Calculated properties

r2SCAN meta-GGA gives an O atom (bonded to 1 In, 1 Ga and 1 Zn; 3.10 Å from the defect) at interstitial H (charge -1; as H on metal; nearest metals In at 1.8 Å, Zn at 2.0 Å, Zn at 2.5 Å, Ga at 3.2 Å and Zn at 3.2 Å) in a-InGaZnO₄ cooled at a rate of 270 × 10¹² K/s (remark: not checked against measurements; a learned potential made the glass; usually not the lowest form at this charge; includes a lasting rearrangement of the glass; without the cell's charged background, about 0.2 eV higher per unit of positive charge; with the core hole its sign may differ) an initial-state O 1s binding-energy shift (relative to its element's mean in the defect-free film) of -0.15 eV and an initial-state O 1s binding-energy shift (relative to the same atom without the defect) of -0.11 eV.
r2SCAN-D4//ωB97X-D3(BJ) predicts that the gas-phase dissociative ionization e⁻ + TaCl3(NEtMe) → TaCl3⁺ + NEtMe + 2 e⁻ (remark: not checked against measurements) has a thermochemical threshold energy at 0 K of 11.19 eV.
r2SCAN meta-GGA gives interstitial H in amorphous In-Ga-Zn-O with an In:Ga:Zn atomic ratio of 3:1:1 (charge +1 (hydroxyl), O–Zn bond lengths 1.96 and 2.06 Å, O–In 2.22 Å, H to next O 1.82 Å) (remark: a learned potential made the glass; this method's wavenumbers just missed their lab check) a harmonic O-H stretch wavenumber of 3360 cm-1, a O-H bond length of 0.984 Å and a Bader charge of H of 0.61 e.
PBEsol ΔSCF on r2SCAN+rVV10 geometries predicts that an N atom (bonded to 2 H, and to 2 Ir of the surface) of intact adsorbed NH2 on Ir(111), with a quarter layer of O in fcc hollows (2×2) (coverage 0.98 per nm²) (remark: not checked against measurements) has a core-level N 1s binding-energy shift (relative to N bonded to 3 H in gaseous NH3, after adding the adsorbate-free surface's work function) of -1.21 eV.
PBEsol on r2SCAN+rVV10 geometries gives a free-standing (101) film of 8 cation layers cut from polar orthorhombic (Pca21) HfO2 (polar axis c, with 1 H2O taken up on each face and 1 × (H⁺ taken off on the positive face and H⁺ added on the negative face) per 36 Å² cell) (remark: not checked against measurements; sensitive to the arrangement of H) a vacuum level at the polarization's positive face minus that at its negative face of -0.22 eV.
transition-state theory on r2SCAN+rVV10 gives MoCl5 adsorbed on a full inhibitor layer of ethanol (bound by EtOH → C2H5O* + ½ H2; 5.7 per nm²), less one molecule per cell, on bare (0001) face of ruthenium (1.57 nm² surface unit cell) (remark: not checked against measurements; the inhibitors move aside, over an unknown barrier; with estimated vibrations) a Arrhenius activation energy of molecular desorption (400 °C) of 4.85 eV, a log10 of the prefactor of molecular desorption in s⁻¹ (400 °C) of 18.6, a log10 of the rate constant of molecular desorption in s⁻¹ (250 °C) of -28.1, a log10 of the rate constant of molecular desorption in s⁻¹ (400 °C) of -17.7 and a log10 of the rate constant of molecular desorption in s⁻¹ (550 °C) of -11.1.
optB88-vdW//r2SCAN+rVV10 predicts that the reaction O-[C3H9Si]* + MoOF4 → O-MoOF3* + [C3H9Si]F at a full inhibitor layer of (dimethylamino)trimethylsilane (bound by SiMe3(NMe2) + H* → SiC3H9* + C2H7N; 2.8 per nm²) on amorphous SiO₂ with 4.1×10¹⁴ OH/cm² (1.45 nm² surface unit cell) (remark: not checked against measurements; one patch of a glass that a learned potential made; the slab has a lower form) has a reaction energy (from the separated reactants to the adsorbed products) of -0.86 eV.
PBE0-D3(BJ)//ωB97X-D3(BJ) gives the gas-phase dissociative electron attachment e⁻ + N2H2 → NH⁻ + NH (parent molecule: diazene) (remark: not checked against measurements) a thermochemical threshold energy at 0 K of 4.84 eV.
DD-RSH-CAM gives substitutional Ir on the Ti site (Ir_Ti) in rutile (titanium dioxide) (remark: a further charge may be stable) a highest stable charge of 3 e and a lowest stable charge of -1 e.
r2SCAN meta-GGA gives a H–C defect pair (Hᵢ–C_Si) in beta-silicon nitride (charge +1, C1 symmetry, atom: the defect's H, with 1 N as neighbours) a distance H···N (to the nearest acceptor that the N-H faces) of 2.08 Å, a distance N···N (to the nearest acceptor that the N-H faces) of 2.82 Å and an angle N-H···N (to the nearest acceptor that the N-H faces) of 130 degrees.
DD-PBE0 on HSE06 geometries predicts that a Fe interstitial defect (Feᵢ) in c-silicon (charge +1, spin 3/2, about C3v symmetry, nucleus: Fe with 10 Si at 2.42 to 2.80 Å, part of the defect and with the most spin) (remark: transition-metal guests' couplings missed their lab check; the orbital term is left out, and may be large) has an isotropic ⁵⁷Fe hyperfine coupling a of -12.9 MHz and an axial ⁵⁷Fe hyperfine coupling b (A∥ = a + 2b) of 2.18 MHz.
r2SCAN+rVV10//rev-vdW-DF2 predicts that CH₃C(O)CHC(CH)O adsorbate on CoSi₂(111), Si-terminated (remark: the same calculation in rev-vdW-DF2 missed its lab check) has a formation energy (against CH4(g), H2O(g) and H2(g)) of 5.14 eV.